{"compound": "Nb₅Ru", "space_group": "C2/m, No. 12", "system": "substitutional Mo impurity at the Nb site (MoNb) (site 1 of 3), 1 of 20 replaced", "method": "GGA-PBEsol", "substitution energy E_sub [eV]": 0.34}
{"compound": "ScZrAl", "space_group": "I4mm, No. 107", "system": "substitutional Ta impurity at the Zr site (TaZr), 1 of 9 replaced", "method": "r²SCAN", "substitution energy E_sub [eV]": 0.67}
{"compound": "cubic Hf1 K2 O6 Ta1", "space_group": "Fm-3m, No. 225", "system": "rubidium-on-potassium substitution, 1 in 8", "method": "PET-OMAD-S (machine-learned potential)", "substitution energy E_sub [eV]": 0.30}
{"compound": "CoNi2Ga3", "space_group": "P4/mmm", "system": "Fe substituting for Co, 1 in 4", "method": "GGA-PBEsol", "substitution energy E_sub [eV]": 0.24}